Crystal, Symmetry, Functional, Shear modulus [GPa], Elastic modulus (E) [GPa]
ordered YSe0.5S0.5, R-3m, PBE, 38, 98
lutetium sesquitelluride, Fddd, r²SCAN, 25, 62